First-principles data

HSE06 gives Li₂Sr₂W₃O₁₂ in R32 a calculated minimum direct band gap of 6.42 eV, a theoretical density of 4.19 g/cm^3 and an energy relative to the most stable decomposition products of 132 meV per atom.

PBE gives Re₃Se₄Cl in P1̄ a calculated minimum direct band gap of 1.38 eV.